{"formula": "AgPO3", "sg": "R-3", "case": "using the AgVO3 cell parameters", "xc": "GGA-PBEsol", "remark": "doubtful: the gap is so narrow that the bands may be inverted", "directionally averaged hole effective mass (harmonic mean) [m_0]": 1.502}
{"formula": "PbZn2SeTe2", "sg": "P3m1", "xc": "GGA-PBEsol", "directionally averaged hole effective mass (harmonic mean) [m_0]": 0.355}
{"formula": "BeCd5Te6", "sg": "P3m1", "xc": "GGA-PBEsol", "directionally averaged hole effective mass (harmonic mean) [m_0]": 0.207}
{"formula": "ordered Mg0.5Cd0.5CN2", "sg": "R-3m", "case": "using the MgZnC2N4 cell parameters", "xc": "mBEEF", "directionally averaged hole effective mass (harmonic mean) [m_0]": 1.099}